First-principles data

GaEt3 adsorbed on fluorinated rutile TiO2(110), with 5.2 terminal F and 5.2 bridging F per nm², coverage 0.87 per nm², reacted: split into GaC4H10 (on F) and C2H5 (on F), 1 Ga-C bond opened by RPBE-D3//r2SCAN+rVV10 (remark: not checked against measurements; a self-trapped state could be lower; the gap nearly closes, so it's sensitive to the cell and method; depends on the slab's thickness; the surface is metastable, as it has a lower form) -> reactive adsorption energy from the gas (negative if exothermic) -2.00 eV
substitutional tungsten (W_Ga) near the interface in an amorphous HfO2-on-InGaZnO4 stack, both layers amorphous, depth in a-InGaZnO4 = 2.8 Å, relative to interface 1 by HISS (remark: one site in one model; shallow levels aren't counted; a lower state of another sort isn't counted) -> stable charge with the Fermi level at the VBM of amorphous InGaZnO4 3 e, stable charge with the Fermi level at the CBM of amorphous InGaZnO4 1 e
bare Cu(100), N atom (in C6H18N3Ti; bonded to 2 C and Ti; one of 2 alike) of the adsorbed product of the step Ti(NMe2)4 → Ti(NMe2)3* + NMe2*, coverage 0.99 per nm² by PBEsol ΔSCF on r2SCAN+rVV10 geometries (remark: not checked against measurements; the product may have lower forms) -> core-level N 1s binding-energy shift (relative to N bonded to 2 C and Ti in gaseous Ti(NMe2)4, after adding the adsorbate-free surface's work function) -0.08 eV
w-AlN, Si-vacancy pair (Si_Al–V_N), spin magnetic moments of 1 and 0 μB in charge states -1 and -2, respectively, metastable in charge state -2 by r²SCAN (remark: one charge is never the lowest (negative U); this method missed its lab check) -> transition level above valence band (-1/-2) 4.83 eV, transition level below conduction band (-1/-2) 0.07 eV